First-principles data

DFT (r2SCAN) run on Pd2Pt3Cu3 in C2/m, #12 finished: ρλ figure of merit along the worst transport axis = 12.5 ×10⁻¹⁶ Ω m²
DFT (r2SCAN) run on Y5CS5 in C2/m finished: ρλ figure of merit along the worst transport axis = 43.5 ×10⁻¹⁶ Ω m²
DFT (r2SCAN) run on BaPtIn3 in P4/nmm, #129 finished: ρλ figure of merit along the worst transport axis = 40.3 ×10⁻¹⁶ Ω m²
DFT (r2SCAN) run on Ta5RuRh4 in P4/mmm, #123 finished: ρλ figure of merit along the worst transport axis = 10.7 ×10⁻¹⁶ Ω m²
DFT (r2SCAN) run on LaYCo2Ga2 in P-3m1, #164 finished: ρλ figure of merit along the worst transport axis = 23.3 ×10⁻¹⁶ Ω m²
DFT (r2SCAN) run on Y3In4Ge in I4/mcm, #140 finished: ρλ figure of merit along the worst transport axis = 34.1 ×10⁻¹⁶ Ω m²
DFT (r2SCAN) run on La3InSn3 in C2/m finished: ρλ figure of merit along the worst transport axis = 50.3 ×10⁻¹⁶ Ω m²
DFT (r2SCAN) run on Mg3CuGa2 in Ibam finished: ρλ figure of merit along the worst transport axis = 23.2 ×10⁻¹⁶ Ω m²
DFT (r2SCAN) run on Ca3Pt2Zn in Pnma finished: ρλ figure of merit along the worst transport axis = 33.7 ×10⁻¹⁶ Ω m²
DFT (r2SCAN) run on CoRh4Ir4 in I4/mmm, #139 finished: ρλ figure of merit along the worst transport axis = 9.86 ×10⁻¹⁶ Ω m²
DFT (r2SCAN) run on Nb2GaC in R3m, #160 finished: ρλ figure of merit along the worst transport axis = 39.9 ×10⁻¹⁶ Ω m²
r²SCAN+rVV10 run on Pb2Sn3Se6 in C2/m finished: ρλ figure of merit along the worst transport axis = 200 ×10⁻¹⁶ Ω m²
DFT (r2SCAN) run on TiCoNiRh in Pmmm, #47 finished: ρλ figure of merit along the worst transport axis = 13.2 ×10⁻¹⁶ Ω m², spin polarisation of the current = -40 %
DFT (r2SCAN) run on MgPd3Au12 in P4/mmm, #123 finished: ρλ figure of merit along the worst transport axis = 12.2 ×10⁻¹⁶ Ω m²
DFT (r2SCAN) run on HfTiP2 in P-6m2 finished: ρλ figure of merit along the worst transport axis = 38.8 ×10⁻¹⁶ Ω m²
DFT (r2SCAN) run on NiRh2Pt in P4/mmm, #123 finished: ρλ figure of merit along the worst transport axis = 5.31 ×10⁻¹⁶ Ω m², spin polarisation of the current = -8 %